Calculated properties

We ran PET-OMat-S (machine-learned potential) on rhombohedral Ta₂CSi [R-3m, no. 166] and found that its formation enthalpy is -0.39 eV atom⁻¹.

When tetragonal ordered SnS₀.₅Se₀.₅ [P4/mmm, no. 123] is calculated with LDA, the lowest zone-center optical phonon frequency (negative if imaginary) is -57.89 cm⁻¹.

When rock-salt zinc monoxide is calculated with LDA (remark: doubtful: it includes the strain energy of another functional's geometry), the formation enthalpy is -1.56 eV atom⁻¹. In the lab, ZnO (P63mc) shows a formation enthalpy of -83.17 kcal/mol (powder, 298 K, inactive, BET 0.5 m2/g).

We ran MACE-MPA-0 (machine-learned potential) on orthorhombic FePtNi [Imm2, no. 44] (remark: without LO-TO splitting) and found that its highest phonon wavenumber at q = 0 (without LO–TO splitting) is 210 cm⁻¹.